First-principles data

Cu2SiS3 in No. 14
functional: PBEsol, quasi-harmonic to first order
PBEsol linear thermal expansion coefficient along the c axis at 300 K: 17.6 10⁻⁶/K

ZrSiO4 in I41/amd
functional: PBEsol, quasi-harmonic to first order
PBEsol linear thermal expansion coefficient along the c axis at 300 K: 4.5 10⁻⁶/K
observed: linear thermal expansion coefficient = 6.2 10⁻⁶/K (zircon, single crystal, along c)